compound & space group & system & method & remark & result \\
\hline
AgTaF6 & P42/mcm & - & r²SCAN & - & calculated band-gap energy 3.96 eV \\
WTa$_{2}$Co & R$\bar{3}$m, No. 166 & - & r²SCAN & - & calculated band-gap energy 0.00 eV \\
RhIn2 & Fm-3m & - & AM05 & - & lowest optical phonon frequency at Γ (imaginary shown as negative) 144.1 cm^-1 \\
scandium niobate & I4$_{1}$/amd, No. 141 & - & PBEsol & - & conduction-band effective mass 0.96 m₀ \\
Y2NbCu6 & P6/mmm & - & r²SCAN & - & formation enthalpy -0.03 eV/atom \\
Pd$_{2}$Ge$_{3}$ & P6$_{3}$/mmc, No. 194 & - & PBEsol+DMFT & - & largest long-lived d-shell local moment in the paramagnetic state 0.000 μB; largest instantaneous d-electron local moment 0.781 μB; m*/m$_{band}$ 1.012 \\
LaLi2RbCl6 & No. 148 & - & r²SCAN & - & cell volume per atom 30.8 Å³/atom \\
Pb$_{2}$ZnTe$_{3}$ & Immm, No. 71 & - & OFR2 & doubtful: it includes the strain energy of another functional's geometry & formation enthalpy -0.33 eV/atom \\
PuRu2 & P63/mmc & - & r²SCAN & doubtful; without LO-TO splitting & highest Γ-point phonon frequency 258 cm^-1 \\
UTi$_{2}$ & Fd$\bar{3}$m, No. 227 & - & LDA & doubtful: it includes the strain energy of another functional's geometry & formation enthalpy 0.34 eV/atom \\
Y2ZrC3 & P-3m1 & - & MACE-MPA-0 (machine-learned potential) & without LO-TO splitting & highest Γ-point phonon frequency 481 cm^-1 \\
ordered In$_{0.75}$Ga$_{0.25}$P$_{0.25}$As$_{0.75}$ & P3m1, No. 156 & ε$_{biax}$ = -1.5% in the (0001) plane & r²SCAN & - & unit-cell parameter a 4.132 Å; cell length c 13.94 Å; volumetric mass density 5.397 g/cm3; mean distance to the closest neighbouring atom 2.529 Å; min. P–1NN distance 2.542 Å; maximum distance from P to its first-shell neighbors 2.552 Å \\